Q: What does HSE06-D3(BJ)//r²SCAN+rVV10 give for the etch step (*O)2SiF2 + NF3(g) → (*O)SiF3 + *ONF2 (NF3 breaking the Si-O back bond) on a-SiO<sub>2</sub> with F at an areal density of 4.1 × 10¹⁴ cm⁻² (Si site with initial bond lengths Si-F 1.56, 1.58 Å and Si-O 1.60, 1.61 Å, breaking the 1.61 Å bond, 1.45 nm² cell) (remark: r2SCAN+rVV10 missed its lab check on barriers; a lower path may exist; its electronic state is in doubt; one patch of a glass that a learned potential made; one site of one small amorphous model; the surface is metastable, as it has a lower form)?
A: The barrier height ΔE‡ above the adsorbed pre-reaction complex is 2.56 eV, the TS energy relative to isolated reactants is 2.36 eV, the E<sub>a</sub>,rev is 2.56 eV and the overall barrier height (largest energy of any state relative to any preceding state) is 2.56 eV.